Within r2SCAN, wurtzite GaN co-doped with Mg on 8.33% of cation sites and O on 8.33% of anion sites (stress-free, one quasi-random Ga44Mg4N44O4 cell) (remark: not checked against measurements) is found to have a lattice constant a of 3.195 Å and a lattice constant c of 5.190 Å.

Within ωB97M-V/SMD//B3LYP-D4, aqueous-phase B–O hydrolysis of the borosilicate glass model B(OH)₂–OSi(OH)₃ with H₃O⁺ as the acid (3 further explicit waters, etchant at 1 mol/L, associative path) (remark: this method missed its lab check; probably too high, as the hydronium must stay beside the bond) is found to have an electronic energy of the reactant complex relative to the separated reactants of -42.1 kJ/mol, an electronic energy of the first transition state relative to the separated reactants (B-O forms) of -18.1 kJ/mol, an electronic energy of the first intermediate relative to the separated reactants (adduct) of -25.2 kJ/mol, an electronic energy of the second transition state relative to the separated reactants (H transfer) of -6.0 kJ/mol, an electronic energy of the second intermediate relative to the separated reactants (adduct) of -6.7 kJ/mol and an electronic energy of the third transition state relative to the separated reactants (B-O breaks and H transfer) of 4.6 kJ/mol.

gaseous CdEt was studied in ωB97M-V//PBE0-D3(BJ), where its ground-state spin multiplicity equals 2.

The reaction [C6H5N]H* + Hf(NMe2)4 → [C6H5N]Hf(NMe2)3* + HNMe2 (Hf(NMe2)4 = tetrakis(dimethylamido)hafnium) at a full inhibitor layer of aniline (bound by aniline + OH* → C6H6N* + H2O; 2.3 per nm²), less one molecule per cell, on hydroxylated (1̄11) surface of monoclinic ZrO₂, with 4.5 bridging OH groups per nm² (1.33 nm² cell) was studied in r2SCAN+rVV10, where its reacting H-N distance at the transition state (shorter of two) equals 1.22 Å, its reacting H-N distance at the transition state (longer of two) equals 1.44 Å, its reacting Hf-N distance at the transition state (shorter of two) equals 2.26 Å and its reacting Hf-N distance at the transition state (longer of two) equals 2.27 Å.

the gas-phase ion-pair formation e⁻ + TeHPh → TeH⁻ + Ph⁺ + e⁻ was studied in CCSD(T)//ωB97X-D3(BJ) (remark: not checked against measurements), where its thermochemical threshold energy at 0 K equals 8.91 eV.

One He atom in densified SiO₂ glass (at one cell's bottleneck, in a ring of 6 Si and 6 O atoms, centred 1.85 Å from the nearest atom of the undisturbed glass, closest contact He to O 2.13 Å) was studied in transition-state theory on r2SCAN+rVV10 (remark: not checked against measurements; the glass is a bond-switching model; uncertain by an order of magnitude or more; a real film may be far more permeable), where its log10 of the permeability in mol/(m s Pa) (that cell's, dilute gas, 25 °C) equals -25.8, its log10 of the permeability in mol/(m s Pa) (that cell's, dilute gas, 200 °C) equals -21.2, its log10 of the permeability in mol/(m s Pa) (that cell's, dilute gas, 400 °C) equals -18.9 and its log10 of the permeability in mol/(m s Pa) (that cell's, dilute gas, 900 °C) equals -16.6.

Within transition-state theory on rev-vdW-DF2//r2SCAN+rVV10, the reaction O-H* + MoO2Cl2 → O-MoO2Cl* + HCl at a full inhibitor layer of (dimethylamino)trimethylsilane (bound by SiMe3(NMe2) + H* → SiC3H9* + C2H7N; 3.4 per nm²), less one molecule per cell, on non-crystalline TiO₂ with 4.1 surface OH groups per square nanometer (1.46 nm² cell, gas at 10 Pa) (remark: not checked against measurements; one patch of a glass that a learned potential made; with estimated vibrations) is found to have a log10 of the net rate per site in s⁻¹, ignoring competing reactions (250 °C) of -1.5, a log10 of the net rate per site in s⁻¹, ignoring competing reactions (400 °C) of -1.5 and a log10 of the net rate per site in s⁻¹, ignoring competing reactions (550 °C) of -1.5.

Within DD-PBE0 on HSE06 geometries, Al_La in A-type La₂O₃ (charge -1, spin 1/2, about Cs symmetry, nucleus: La with 7 O at 2.32 to 2.73 Å, 3.86 Å from the atom with the most spin, mean of 2 alike) (remark: hardly checked against measurements for such a metal; the cell is far too small for this state; the orbital term is left out, and may be large; the isotropic part lacks core polarization) is found to have an isotropic ¹³⁹La hyperfine coupling a of 21.0 MHz and an axial ¹³⁹La hyperfine coupling b (A∥ = a + 2b) of -0.35 MHz.

interstitial F in non-crystalline In-Zn oxide of metal ratio In:Zn = 1:1 (at a site where it rests at charge -1 as a fluoride ion, with F bonded to Zn at 2.06 Å, In at 2.40 Å, In at 2.46 Å, Fermi level at the conduction band minimum, against ½F2) was studied in DD-PBE0 (remark: a learned potential made the glass; not checked against measurements; one site in one model), where its formation energy (charge -1) equals -3.09 eV.

A C atom (in C6H15HfN2; bonded to 3 H and N; one of 2 alike) of the adsorbed product of the step O-Hf(NEtMe)3* → O-Hf(NEtMe)(NMeCHMe)* + HNEtMe (earlier: Hf(NEtMe)4 binds at O-H and loses NEtMe as HNEtMe) on hydroxylated monoclinic HfO2(-111), with 2.3 terminal OH and 2.3 bridging OH per nm² (coverage 0.76 per nm²) was studied in PBEsol ΔSCF on r2SCAN+rVV10 geometries (remark: its lab check passed, but had no case like this; the product may have lower forms), where its core-level C 1s binding energy (from the vacuum level of the adsorbate-free surface, calibrated to one measured line) equals 290.49 eV.

An O atom (bonded to 2 In and 1 Ga at 1.80 to 2.16 Å) in amorphous InGaZnO4 of low density (5.53 g/cm³) (defect-free, quenched sample 5) was studied in HSE06 on r2SCAN geometries (remark: such values missed their lab check; a learned potential made the glass), where its quadrupole coupling C_Q of ¹⁷O equals 5.24 MHz.

Within scalar-relativistic Hartree-Fock, a neutral Mn atom interacting with a neutral Sr atom in vacuum (lowest electronic state found, head-on collision, by centre-of-mass energy) (remark: not checked against measurements) is found to have a distance of closest approach (at 1 eV) of 2.912 Å, a distance of closest approach (at 3 eV) of 2.365 Å, a distance of closest approach (at 10 eV) of 1.785 Å, a distance of closest approach (at 30 eV) of 1.372 Å, a distance of closest approach (at 100 eV) of 1.047 Å and a distance of closest approach (at 300 eV) of 0.810 Å.